Calculated properties

According to DFT (r2SCAN), KAlGeO4 [I-4] (on the lattice of KAlSiO4) (remark: without LO-TO splitting) has an ω_max(Γ) of 942 cm^-1.
According to MACE-MPA-0 (machine-learned potential), monoclinic ordered AlP₀.₆As₀.₄ [No. 8] (remark: without LO-TO splitting) has an ω_max(Γ) of 416 cm^-1.
According to hybrid DFT (HSE06), Cu3Au-type Pt₃Mg (remark: without LO-TO splitting) has an ω_max(Γ) of 277 cm^-1.
According to DFT (r2SCAN), CrTiSi3C5 [P3m1] (-1% biaxial strain in the (0001) plane) (remark: without LO-TO splitting) has an ω_max(Γ) of 840 cm^-1.
At the DFT-PBEsol level, rhombohedral Cd1 O4 Sc2 [No. 160] (remark: without LO-TO splitting) shows an ω_max(Γ) of 608 cm^-1.
At the rVV10 level, Zr2MoS6 [C2/m] (remark: doubtful: the cells may be in different spin or electronic states, so their differences needn't come from the stated change; without LO-TO splitting) shows an ω_max(Γ) of 329 cm^-1.
At the DFT (r2SCAN) level, GaAl3N3As [Pm] (+0.8% uniaxial strain along [100]) (remark: without LO-TO splitting) shows an ω_max(Γ) of 719 cm^-1.
According to MACE-MPA-0 (machine-learned potential), tetragonal Ba1 Co1 La1 O4 [No. 107] (remark: without LO-TO splitting) has an ω_max(Γ) of 419 cm^-1.
Experimentally, unstrained NbC (Fm-3m) has a zone-centre TO phonon of 17 THz, or 567 cm⁻¹ (zone-centre optical mode, TO and LO not distinguished). At the hybrid DFT (HSE06) level, B1 niobium monocarbide ([111] axis strained uniaxially by +1.5%) (remark: without LO-TO splitting) shows an ω_max(Γ) of 536 cm^-1.
At the LC-ωPBE level, rhombohedral F6 Li2 Mo1 Na1 [No. 148] (ε = +3% along [0001], all other strain components zero) (remark: without LO-TO splitting) shows an ω_max(Γ) of 523 cm^-1.
At the DFT-PBEsol level, tetragonal Ag2 Au4 Cd1 Zn1 [No. 139] (ε = +3% along [110], all other strain components zero) (remark: without LO-TO splitting) shows an ω_max(Γ) of 153 cm^-1.
According to hybrid DFT (HSE06), hexagonal C1 Nb2 Zn1 [No. 194] (+1% biaxial strain parallel to (101̄0)) (remark: without LO-TO splitting) has an ω_max(Γ) of 684 cm^-1.
According to DFT (r2SCAN), tetragonal SrHfO3 [I4/mcm] (remark: without LO-TO splitting) has an ω_max(Γ) of 830 cm^-1.
According to hybrid DFT (HSE06), InAl5As3Sb3 [P3m1] (-0.5% biaxial strain in the (11-20) plane) (remark: without LO-TO splitting) has an ω_max(Γ) of 379 cm^-1.
According to hybrid DFT (HSE06), tetragonal ordered Sn₀.₅Si₀.₅P [No. 122] (remark: without LO-TO splitting) has an ω_max(Γ) of 500 cm^-1.
According to PET-OMAD-S (machine-learned potential), rhombohedral Cd3 S3 Se1 Sn1 [No. 160] (same cell size and shape as Pb₃SnS₃Se) (remark: doubtful: a control may not isolate what it is meant to, or may not be quite as described; without LO-TO splitting) has an ω_max(Γ) of 241 cm^-1.
At the DFT-PBEsol level, trigonal Ba1 In2 Mg2 Na1 [No. 164] (remark: without LO-TO splitting) shows an ω_max(Γ) of 220 cm^-1.
According to DFT (r2SCAN), hexagonal Rh1 Y1 [No. 194] (remark: without LO-TO splitting) has an ω_max(Γ) of 191 cm^-1.
According to r2SCAN+D3(BJ), GaBr2I [P-1] (at 6 GPa) (remark: without LO-TO splitting) has an ω_max(Γ) of 329 cm^-1.
At the DFT-PBEsol level, tetragonal Ce1 Co1 Ge3 [No. 107] ([100] axis strained uniaxially by +0.5%) (remark: without LO-TO splitting) shows an ω_max(Γ) of 313 cm^-1.
At the DFT-PBEsol level, trigonal Hf1 O9 Sr3 Ti2 [No. 164] (remark: without LO-TO splitting) shows an ω_max(Γ) of 852 cm^-1.
At the hybrid DFT (HSE06) level, NaMg4Sb3 [P4/mmm] (at 2 GPa) (remark: without LO-TO splitting) shows an ω_max(Γ) of 291 cm^-1.
According to CHGNet 0.3.0 (machine-learned potential), trigonal Cd4 Se1 Te5 Zn2 [No. 156] (+3% biaxial strain parallel to (0001)) (remark: without LO-TO splitting) has an ω_max(Γ) of 152 cm^-1.
According to DFT (r2SCAN), rhombohedral In7 P5 Sb2 [No. 160] (remark: without LO-TO splitting) has an ω_max(Γ) of 322 cm^-1.
According to HSE12, tetragonal Cd1 Pt5 Sb1 [No. 123] (remark: without LO-TO splitting) has an ω_max(Γ) of 212 cm^-1.
According to hybrid DFT (HSE06), HgF2 [Pnma] (remark: without LO-TO splitting) has an ω_max(Γ) of 380 cm^-1.
At the B1WC level, PbAl2O4 [P6322] (remark: without LO-TO splitting) shows an ω_max(Γ) of 1024 cm^-1.
At the DFT-PBEsol level, Au3GaAlSb5 [R3m] (remark: without LO-TO splitting) shows an ω_max(Γ) of 315 cm^-1.
According to HSE12s, Mg2HfS3O [Cm] (remark: without LO-TO splitting) has an ω_max(Γ) of 557 cm^-1.
According to DFT (r2SCAN), Ca3PbS4 [P4/mmm] (at 8 GPa) (remark: without LO-TO splitting) has an ω_max(Γ) of 309 cm^-1.
Experimentally, unstrained CdSe (zincblende, F-43m) has a zone-centre TO phonon of 169 cm⁻¹ (300 K). At the DFT-PBEsol level, zinc blende cadmium selenide [No. 216] (-1% biaxial strain parallel to (110)) (remark: without LO-TO splitting) shows an ω_max(Γ) of 171 cm^-1.
At the r2SCAN+D3(BJ) level, LaAgOSe [P4/nmm] (remark: without LO-TO splitting) shows an ω_max(Γ) of 441 cm^-1.